At the r2SCAN level, YMn4Al8 (I4/mmm) shows a shear modulus of 83 GPa and a Young's modulus of 193 GPa.
According to r2SCAN, orthorhombic Nb$_{3}$Pd (Cmmm) has a shear modulus of 60 GPa and a Young's modulus of 163 GPa.